{"compound": "CaNbO3", "space_group": "P-1", "method": "r²SCAN", "gap slope with pressure [meV/GPa]": -18.4, "calculated gap slope with log volume [eV]": 2.50, "calculated least direct gap slope with log volume [eV]": 2.50, "hydrostatic bulk modulus [GPa]": 136}